Computed values

Calculations on a nanosheet of ordered Ge0.5Sn0.5S0.5Se1.5 with PBEsol yield a calculated band gap E_g of 0.23 eV. Calculations on Ni3S4 (trinickel tetrasulfide) in Fd-3m, cubic ((001) plane strained biaxially by -0.8%) with WC yield a calculated band gap E_g of 0.00 eV. With HSE06, we obtain for Rb2PtH4 (rubidium platinum hydride) in I4/mmm, tetragonal a calculated band gap E_g of 3.65 eV. With AM05, we obtain for LaTi2SbO6 in Cm (at 4 GPa) a calculated band gap E_g of 0.00 eV.